When gaseous WO(NEt2)2 (name: bis(diethylamido)oxotungsten) is calculated with ωB97M-V//ωB97X-D3(BJ) (remark: not checked against measurements), the EA (adiabatic) is 0.34 eV. We ran r2SCAN on HSE06 geometries on a mercury atom occupying a zirconium lattice site (Hg<sub>Zr</sub>) in monoclinic ZrO<sub>2</sub> (space group P2<sub>1</sub>/c, no. 14) (defect charge -1, electron spin 1/2, point symmetry ~C1) (remark: this charge is never the stable one) and found that its combined contribution of all mercury atoms to the net spin magnetisation is 0.20 electrons, its combined contribution of all oxygen atoms to the net spin magnetisation is 0.82 electrons and its combined contribution of all zirconium atoms to the net spin magnetisation is -0.01 electrons. When SiH3(NMe2) adsorbed on AlN(10-10), with one F on each top Al and one H on each top N (coverage 1.08 per nm², intact) is calculated with r2SCAN+rVV10, the shortest non-bonded adsorbate H to surface H distance is 2.09 angstrom, the largest change in Si-H bond length on adsorption is 0.023 angstrom and the largest change in Si-N bond length on adsorption is -0.012 angstrom. When the reaction Rh(acac)(cod)* → Rh(cod)* + acac* on Rh(111) precovered with 23.5 B per nm² (1.57 nm² cell, acac: acetylacetonate, cod: 1,5-cyclooctadiene) is calculated with rev-vdW-DF2 (remark: this method missed its lab check on clean surfaces' barriers; the layer has a lower arrangement that the search missed; the barrier may be far too high, as the path may not begin at the reactant's lowest pose; the saddle has no imaginary mode on a rigid slab; the surface itself rearranges; the search may have missed a lower arrangement of the layer; DFT didn't follow the whole path; the saddle is mainly another motion than the bond's breaking; it binds differently on the clean surface; the clean surface's value is doubtful), the transition-state destabilization relative to the clean surface, both energies referenced to the gas (positive = less stable) is 0.17 eV. When the indium–nitrogen complex (In<sub>Hf</sub>–N<sub>O</sub>) in monoclinic HfO<sub>2</sub> (ground-state structure at each charge state q) is calculated with DD-r2SCAN (remark: not checked against measurements), the relaxation volume ΔV<sub>rel</sub> of the +4 charge state, Fermi energy at the valence band edge is 12.4 Å³, the relaxation volume at charge +4, Fermi level at the bottom of the conduction band is 17.4 Å³, the ∂E^f/∂ε<sub>biax</sub>, (001) plane, tensile ε > 0, q = +4, E<sub>F</sub> = VBM is -101 meV/% and the strain sensitivity of the charged-state formation energy at the VBM, q = +4, uniaxial tensile stress along [100], signed per unit tensile strain is -2 meV/%. We ran PBE0-D3(BJ)//ωB97X-D3(BJ) on the gas-phase protolysis TaH2Cp2I + HI → TaHCp2I2 + H2 (remark: the same calculation in ωB97M-V missed its lab check on transition metals' reaction enthalpies) and found that its heat of reaction ΔH at 298 K is -71.6 kJ mol⁻¹. When an ordered monolayer of the alkyne C6H10 (R-C≡CH → RCC* + ½ H2, R = butyl) on pristine Al(111) is calculated with optB88-vdW on rev-vdW-DF2 geometries (remark: not checked against measurements; a thicker slab binds a little more weakly; a small difference, which magnifies errors), the energy change per molecule added on taking the packing density from 3.63 to 4.15 per nm² (negative if energy is released) is -1.2 eV and the energy change per molecule added on taking the packing density from 4.15 to 4.84 per nm² (negative if energy is released) is -0.5 eV. We ran RPBE//r2SCAN+rVV10 on the etch step (*CH2)2(*O)SiF + H(g) → (*CH2)(*O)SiHF + *CH2• (H• breaking the Si-C back bond, from the Si side; CH2 in place of two of the site's O neighbours) on silanol-terminated alpha-cristobalite SiO<sub>2</sub> (101) surface, 4.9 OH nm⁻², all single silanols (1.63 nm² supercell) (remark: r2SCAN+rVV10 missed its lab check on barriers; semilocal DFT tends to lower or remove radicals' barriers) and found that its E(TS) − E(adsorbed state) is 0.66 eV.